| Compound | Space group | Case | Functional | Remark | Result |
|---|---|---|---|---|---|
| Ta3Cr5 | Cmmm | - | DFT-r2SCAN | - | volume per atom 13.8 A^3/atom |
| Ga4Al2AsSb5 | C2 | (001)-plane biaxial strain: -1% | DFT-HSE06 | - | calculated band-gap energy 1.16 eV |
| NaUO3 | Pm-3m | - | LDA+U | doubtful; without LO-TO splitting | highest optical phonon frequency at Γ 556 1/cm |
| ZrTiTa2Si4Ge4 | Pmm2 | - | DFT-PBEsol | - | ΔHf -0.42 eV per atom |